Calculated properties

| Formula | Symmetry | Theory | Result |
|---|---|---|---|
| WMo2 | Fmmm | PBEsol | density of states within about 0.2 eV of the Fermi level 0.571 states/eV per atom; mean Fermi velocity 7.346 10⁵ m/s |
| PtIrNiAl | R3m | optB88-vdW | density of states within about 0.2 eV of the Fermi level 0.974 states/eV per atom |